We ran r2SCAN+rVV10 on the Cs₂BeO₂ (011) surface in P2₁/c, no. 14 and found that its E_surf is 0.29 J/m2.
When the (100) surface of Fe13Ga3 in Amm2 is calculated with r²SCAN, the E_surf is 1.93 J/m2.
We ran r²SCAN on the calcite-type indium orthoborate (101̄7) surface and found that its E_surf is 1.20 J/m2.
When the MgHf₃N₄ (101) surface in C2/m, no. 12 is calculated with r²SCAN, the E_surf is 1.57 J/m2.
We ran r2SCAN+rVV10 on the Sc₂TeS₂ (0001) surface in P3̄m1, no. 164 and found that its E_surf is 0.13 J/m2.
We ran r²SCAN on the (110) surface of YMn2Pd9 in P4/mmm and found that its E_surf is 1.69 J/m2.
We ran r²SCAN on the ordered Hf₀.₇₅Zr₀.₂₅O₂ (001) surface in I4̄2m, no. 121 and found that its E_surf is 1.40 J/m2.
We ran r²SCAN on the (111) surface of PdSe2 in C2/c and found that its E_surf is 0.69 J/m2.